First-principles data

DD-PBE0 gives an O vacancy holding one H in amorphous Sn-Zn oxide (Sn:Zn = 1:1) (remark: a learned potential made the glass; not checked against measurements; only 4 of 12 sites gave a value) a standard deviation over sites of the lowest single-hop migration barrier for H moving between metal atoms, charge state +1 of 0.48 eV.